Calculated properties

Crystal & Case & Theory & Result \\
\hline
α-cristobalite SiO2(101) with 4.9 single silanols per nm² & reaction O-GeH3* + NH3 → O-GeH2(NH2)* + H2 (co-reactant's ligand exchange; following O-H* + Ge2H6 → O-GeH3* + GeH4; the grafted Ge is bonded to one O of the surface; GeH3 = germyl), 1.63 nm² cell & r²SCAN+rVV10 & highest occupied level of the slab (before the step, relative to vacuum) -7.93 eV; lowest unoccupied level of the slab (before the step, relative to vacuum) -1.46 eV; change in the cell's outward dipole (at the transition state, from the surface before the step) 0.29 e Å \\
hydroxylated α-Al$_{2}$O$_{3}$(0001) (15.3 bridging OH nm⁻²) & reaction O-H* + GeH4 → O-GeH3* + H2 (first ligand exchange), 1.37 nm² cell & r²SCAN+rVV10 & highest occupied level of the slab (after the step, with any gaseous product gone, relative to vacuum) -5.64 eV; lowest unoccupied level of the slab (after the step, with any gaseous product gone, relative to vacuum) -0.76 eV; change in the cell's outward dipole (after the step, with any gaseous product gone, from the surface before the step) -0.05 e Å \\
β-Si3N4(0001) with 6.0 NH2 and 6.0 NH per nm² & reaction N-H* + Pt(MeCp)Me3 → N-Pt(MeCp)Me2* + CH4 (first ligand exchange), 1.50 nm² cell & r²SCAN+rVV10 & highest occupied level of the slab (before the step, relative to vacuum) -4.24 eV; lowest unoccupied level of the slab (before the step, relative to vacuum) -0.54 eV; highest occupied level of the slab (after the step, with any gaseous product gone, relative to vacuum) -4.05 eV; lowest unoccupied level of the slab (after the step, with any gaseous product gone, relative to vacuum) -1.78 eV \\